DFT (r2SCAN) run on Y-Co-Cu compound YCo4Cu (P-6m2) finished: E_form = -0.04 eV atom⁻¹